DFT results

| crystal | symmetry | case | method | remark | result |
|---|---|---|---|---|---|
| Mn2Ti2F15 | P21 | - | r2SCAN+U+rVV10 | the magnetic order is undecided | magnetic moment 0.4 μ_B/atom |
| Ba$_{4}$Mn$_{3}$Th(PO$_{4}$)$_{8}$ | C2/m, #12 | (11$\bar{1}$) surface plane | r2SCAN+U | - | surface energy per unit area 0.6 J/m^2 |
| GaCrO3 | C2/c | (201) surface | r2SCAN+U | - | surface energy per unit area 1.4 J/m^2 |
| CaO (calcium oxide) | P6$_{3}$/mmc, #194 | - | G0W0 from r2SCAN | - | calculated direct bandgap E$_{g}$,dir (G0W0 with SOC) 5.26 eV; calculated G₀W₀+SOC gap difference E$_{g}$(direct) − E$_{g}$(fundamental) 0.00 eV |
| Pb$_{2}$Hf$_{4}$O$_{11}$ | P$\bar{1}$, #2 | - | DFT (r2SCAN) | - | rigidity modulus 49 GPa; Young's modulus E 128 GPa |
| Ba4P2S | I-42d | (100) surface | the study of adsorption in HSE06 (starting from r2SCAN+rVV10's structures) | at this coverage | ΔE_H* (HSE06) 0.31 eV |
| Ba$_{6}$In$_{2}$O$_{9}$ | I4/m, #87 | - | an optimally tuned hybrid with spin-orbit coupling | - | calculated band-gap energy 4.5 eV |
| La3YSi4O13 | P-1 | - | DFT (r2SCAN) | - | heat of formation -3.4 eV per atom |
| Ca$_{3}$MgIr$_{4}$Ge$_{12}$ | Pm$\bar{3}$n, #223 | - | DFT (r2SCAN) | - | magnetic moment 0.0 μ_B/atom |
| In2Nb3HS6 | P-3c1 | - | r2SCAN+rVV10 | - | calculated band-gap energy 0.0 eV |
| Hf$_{3}$NiPt$_{2}$ | Cmcm, #63 | (010) surface plane, spin polarisation off | DFT (r2SCAN) | - | surface energy per unit area 1.8 J/m^2 |
| RbCu$_{3}$Al$_{4}$O$_{8}$ | R$\bar{3}$m, #166 | - | DFT (r2SCAN) | - | magnetic moment 0.0 μ_B/atom |
| Co$_{4}$PdGa$_{2}$Al$_{3}$ | P4/mmm, #123 | - | DFT (r2SCAN) | - | largest site-resolved magnetic moment 0.92 μB; μ$_{0M}$ 0.00 T; abs((N_↑ − N_↓)/(N_↑ + N_↓)) at E$_{F}$ 0.00 %; energy of the lowest non-ferromagnetic order relative to the ferromagnetic state -12 meV per magnetic atom |
| SrO$_{2}$ (strontium peroxide) | I4/mmm, #139 | (001) surface plane | band alignment in G0W0 (on r2SCAN's bands) | - | G0W0 ionization potential of the most stable surface 6.77 eV; electron affinity χ at the G_0W_0 level 0.86 eV |
| GdGa$_{23}$B$_{8}$N$_{32}$ | P1, #1 | (10$\bar{2}$) surface plane | DFT (r2SCAN) | may be polar | surface energy per unit area 2.0 J/m^2 |
| Ba$_{4}$Zn$_{5}$As$_{4}$O$_{3}$ | Pmna, #53 | (301) surface plane | DFT (r2SCAN) | - | surface energy per unit area 0.7 J/m^2 |